Computed values

Fm-3m Li2O(111) on P63/mmc MoTe2(0001); r2SCAN+rVV10; work per unit area to separate the interface into two free surfaces: 0.331 J/m^2; minimum atom–atom distance between film and substrate: 2.97 Å; interface dipole barrier: -0.598 eV
Pr3Rh2Tl3 intermetallic [P-62m, hexagonal]; r2SCAN; crystallographic density D_x: 10.14 g/cm³; signed distance to the hull of all other phases (positive above): 23 meV atom⁻¹; density of states at the Fermi level: 0.65 per eV per atom